{"formula": "C₆H₄AgN₅", "sg": "P-1", "xc": "r²SCAN+rVV10", "E_form [eV/atom]": 0.2}